DFT results

At the r²SCAN level, La2Pd3P (space group Fmmm) shows a mean Bader atomic volume of lanthanum of 21.3 Å3, a mean Bader atomic volume of palladium of 22.6 Å3 and a mean Bader atomic volume of phosphorus of 21.2 Å3.
At the r²SCAN+rVV10 level, GeO2N (space group P2/m) shows a C46 of 0.2 GPa.